Crystal; Symmetry; Case; Method; Electron affinity χ [eV]
FeNb2O6; C2/m; (010) surface, 7.5 Å film; HSEsol; 2.83
Bi2InO4F; C2/m; (010) face, 6.8 Å thick; r2SCAN+D3(BJ); 3.77
CsCuSe; Cmcm; (100) face, 10.9 Å thick; HISS+SOC; 1.17
Ge2Si2C; Cm; (010) face, 7.2 Å thick; GGA-PBEsol; 4.75